Al3PAs2 (space group P3m1), Sn substituting for Al (next to 3 As and 1 P), 8.33% Sn by DFT (LDA) (remark: doubtful) -> cell spin magnetic moment 0.000 Bohr magnetons, maximum local spin moment 0.000 Bohr magnetons
InGaSe2 (space group C2/m), sheet, 1 layer by PBE+D3(BJ) -> electron affinity χ 4.05 eV
Sr2MgIn3Ag2 (space group I4mm) by DFT-PBEsol -> density ρ 6.384 g/cm3, average nearest-neighbour interatomic distance 3.047 Å, unit-cell edge length a 4.961 Å, length of lattice vector c 16.06 Å, Mg–neighbour distance averaged over the 5 closest atoms 2.930 Å, In–neighbour distance averaged over the 5 closest atoms 3.000 Å
KRbH2 (space group P4/mmm), O_H defect, dopant: O, 5% by DFT-PBEsol -> unit-cell edge length a 3.422 Å, length of lattice vector c 6.846 Å, average nearest-neighbor distance at the 14-coordinate dopant site 3.122 Å, volume change per atom -1.018 %